## La2AtBr5 in Pm, No. 6
r2SCAN+rVV10 results
average La Bader charge: 1.98 e
average At Bader charge: -0.53 e
average Br Bader charge: -0.69 e

## Mg8Ag2Sn in C2/m, No. 12
r2SCAN results
average Mg Bader charge: 1.22 e
average Ag Bader charge: -3.49 e
average Sn Bader charge: -2.77 e

## Y5HfSb6 in C2/m, No. 12
r2SCAN+rVV10 results
average Y Bader charge: 1.71 e
average Hf Bader charge: 1.66 e
average Sb Bader charge: -1.70 e

## La4ScTe5 in R-3m, No. 166
r2SCAN+rVV10 results
average La Bader charge: 1.48 e
average Sc Bader charge: 1.53 e
average Te Bader charge: -1.49 e

## W2MoTe2Se4 in P3m1, No. 156
r2SCAN+rVV10 results
average W Bader charge: 0.94 e
average Mo Bader charge: 1.08 e
average Te Bader charge: -0.33 e
average Se Bader charge: -0.58 e

## CoRuP4 in P2/m, No. 10
r2SCAN results
average Co Bader charge: 0.25 e
average Ru Bader charge: 0.17 e
average P Bader charge: -0.10 e

## Ni3Sn2V(PO4)6 in R3, No. 146
r2SCAN+U results
average Ni Bader charge: 1.45 e
average Sn Bader charge: 2.67 e
average V Bader charge: 2.28 e
average P Bader charge: 3.89 e
average O Bader charge: -1.47 e

## Ba2Pd17 in R-3m, No. 166
r2SCAN results
average Ba Bader charge: 1.31 e
average Pd Bader charge: -0.15 e

## Co2(PO4)Cl in C2/c, No. 15
r2SCAN+U results
average Co Bader charge: 1.42 e
average P Bader charge: 3.88 e
average O Bader charge: -1.51 e
average Cl Bader charge: -0.66 e

## Ti4Pt3Cu4 in Immm, No. 71
r2SCAN results
average Ti Bader charge: 1.40 e
average Pt Bader charge: -1.40 e
average Cu Bader charge: -0.35 e

## Ca5Sn2As6 in Pbam, No. 55
r2SCAN+rVV10 results
average Ca Bader charge: 1.44 e
average Sn Bader charge: 0.60 e
average As Bader charge: -1.40 e

## Hf6GeBi2 in P-62m, No. 189
r2SCAN results
average Hf Bader charge: 0.91 e
average Ge Bader charge: -2.05 e
average Bi Bader charge: -1.70 e

## BaAg2F4 in I41/a, No. 88
r2SCAN results
average Ag Bader charge: 0.71 e
average Ba Bader charge: 1.72 e
average F Bader charge: -0.79 e

## La3IrIn in P21/m, No. 11
r2SCAN results
average La Bader charge: 1.15 e
average Ir Bader charge: -1.93 e
average In Bader charge: -1.52 e

## Mg2ScPaN4 in P2/m, No. 10
r2SCAN results
average Mg Bader charge: 1.71 e
average Sc Bader charge: 1.91 e
average Pa Bader charge: 2.45 e
average N Bader charge: -1.94 e

## Mg5In2Sn in I4/mmm, No. 139
r2SCAN results
average Mg Bader charge: 1.28 e
average In Bader charge: -1.46 e
average Sn Bader charge: -3.49 e

## NpTe3 in Cmcm, No. 63
r2SCAN+rVV10 results
average Np Bader charge: 1.60 e
average Te Bader charge: -0.53 e

## Cs2Ba2US6 in C2/m, No. 12
r2SCAN+rVV10 results
average Cs Bader charge: 0.81 e
average Ba Bader charge: 1.47 e
average U Bader charge: 2.21 e
average S Bader charge: -1.13 e

## Ba3SrCl4F4 in P4mm, No. 99
r2SCAN results
average Ba Bader charge: 1.66 e
average Sr Bader charge: 1.70 e
average Cl Bader charge: -0.82 e
average F Bader charge: -0.85 e

## PdPt14Zn in Amm2, No. 38
r2SCAN results
average Pd Bader charge: 0.08 e
average Pt Bader charge: -0.06 e
average Zn Bader charge: 0.79 e

## Ce2PuHf3N6 in C2/m, No. 12
r2SCAN results
average Ce Bader charge: 1.46 e
average Pu Bader charge: 1.39 e
average Hf Bader charge: 2.25 e
average N Bader charge: -1.85 e

## Ca2ScIr7P3 in Cm, No. 8
r2SCAN results
average Ca Bader charge: 1.40 e
average Sc Bader charge: 1.68 e
average Ir Bader charge: -0.56 e
average P Bader charge: -0.18 e

## Tl2Ca3O6 in Pbam, No. 55
r2SCAN results
average Tl Bader charge: 1.47 e
average Ca Bader charge: 1.58 e
average O Bader charge: -1.28 e

## Ni6Cu3Al in P21/m, No. 11
r2SCAN results
average Ni Bader charge: -0.35 e
average Cu Bader charge: 0.03 e
average Al Bader charge: 2.02 e

## C23H24Cl2CoN5O2P in P1, No. 1
r2SCAN+rVV10 results
average N Bader charge: -1.21 e
average H Bader charge: 0.10 e
average Co Bader charge: 1.30 e
average C Bader charge: 0.14 e
average P Bader charge: 3.39 e
average O Bader charge: -1.38 e

## C12H14MgN4O10 in P-1, No. 2
r2SCAN+rVV10 results
average Mg Bader charge: 1.78 e
average C Bader charge: 0.94 e
average O Bader charge: -1.30 e
average N Bader charge: -1.36 e
average H Bader charge: 0.38 e

## C8H17N3O5 in P21, No. 4
r2SCAN+rVV10 results
average C Bader charge: 0.73 e
average H Bader charge: 0.26 e
average O Bader charge: -1.28 e
average N Bader charge: -1.28 e

## Mg2GaAl3 in R-3m, No. 166
r2SCAN results
average Mg Bader charge: 1.54 e
average Ga Bader charge: -1.76 e
average Al Bader charge: -0.44 e

## Cs6Au2ClF3 in C2/m, No. 12
r2SCAN+rVV10 results
average Cs Bader charge: 0.83 e
average Au Bader charge: -0.74 e
average Cl Bader charge: -0.85 e
average F Bader charge: -0.89 e

## Mg2Ir2Sn in C2/c
r2SCAN results
average Mg Bader charge: 1.61 e
average Ir Bader charge: -1.77 e
average Sn Bader charge: 0.32 e

## layered LiRhO2 in R-3m
r2SCAN results
average Li Bader charge: 0.91 e
average Rh Bader charge: 1.29 e
average O Bader charge: -1.10 e

## LaZn2In2 in I4/mmm
r2SCAN results
average La Bader charge: 1.45 e
average Zn Bader charge: -0.44 e
average In Bader charge: -0.29 e